First-principles data

LAK on r2SCAN geometries predicts that an O atom (neighbours Ga at 1.80 Å (which has 3 O), Zn at 1.94 Å (4 O), Zn at 1.96 Å (4 O); 3.21 Å from the defect) at an O vacancy (charge +1; the missing O was bonded to 1 In, 1 Ga and 2 Zn; nearest metals Zn at 1.8 Å, Ga at 1.9 Å, In at 2.2 Å, Zn at 2.4 Å and In at 3.4 Å) in amorphous In-Ga-Zn oxide (In:Ga:Zn = 1:1:2) (remark: a learned potential made the glass; it may ionize in a larger cell; this form is never the stable one in HSE06) has a Ns↑ − Ns↓ in the atom's PAW sphere of 0.003 electrons and a p contribution to the atom's net spin in its projector augmented-wave (PAW) sphere of 0.068 electrons.
harmonic transition-state theory on optB88-vdW//rev-vdW-DF2 predicts that the reaction SiHCl* → SiCl* + H* on Ru(0001) (remark: the same calculation in rev-vdW-DF2 missed its lab check on barriers) has a log10 of the site-normalized backward rate constant in s⁻¹ at unit coverages, 300 °C of 10.2.